DFT results

formula & space group & case & method & result & experimental value \\
\hline
TiNb & Pmmn & - & DFT (r2SCAN) & volume per atom 17.9 Å3/atom & - \\
Zn$_2$SeTe & P3m1, No. 156 & -0.5% isotropic strain within the (11$\bar{2}$0) plane & PET-MAD-S 1.6 (machine-learned potential) & volume per atom 25.5 Å3/atom & - \\
Ta$_2$O$_5$ & Pmmn, No. 59 & - & MACE-MPA-0 (machine-learned potential) & formation energy per atom -3.04 eV/atom & Ta2O5 (phase not stated): formation enthalpy -489 kcal/mol (298 K) \\
WGeSiO$_6$ & P2, No. 3 & - & DFT (r2SCAN) & crystal density 4.409 g cm⁻³; mean nearest-neighbour (NN) spacing 1.689 Å; a-axis lattice constant 4.602 Å; b-axis length 6.426 Å; lattice parameter c 5.247 Å; lattice parameter β (conventional cell) 112.6 deg & - \\
HfSiO$_4$ & Cmmm, No. 65 & - & DFT (PBE) & bulk modulus 242 GPa & - \\
HfZrTi$_2$O$_8$ & Cm, No. 8 & - & DFT (r2SCAN) & computed min. direct gap 3.858 eV & - \\
PbGe3 & P3m1 & on the lattice of SnGe3 & PBEsol+SOC & near-Fermi-level density of states (DOS, window half-width ≈ 0.2 eV) 0.170 states/eV per atom; average v$_F$ 4.428 10⁵ m/s & - \\
ScNbO$_2$ & R$\bar{3}$m, No. 166 & - & DFT (PBEsol) & a-axis lattice constant 3.074 Å; lattice parameter c 15.65 Å; crystal density 6.605 g cm⁻³; mean nearest-neighbour (NN) spacing 2.175 Å & - \\